| Compound | Space group | Case | Functional | Remark | Result |
|---|---|---|---|---|---|
| Co6Al5Ga3 | Pm | - | r2SCAN+rVV10 | - | average DOS within approximately ±0.4 eV of the Fermi level 0.667 states/eV per atom |
| Zr2TiAu | P4/mmm | (110) surface, 6.6 Å film | GGA-PBEsol | - | calculated band gap Eg 0.00 eV |
| TiNbAlN | P-6m2 | - | GGA-PBEsol | - | mean atomic volume 13.4 A^3/atom |
| Mg2ScNbO6 | R3 | substitutional P impurity at the O site (site 1 of 2), 1 in 24 | AM05 | doubtful: it includes the strain energy of another functional's geometry | energy of substitution 7.78 eV |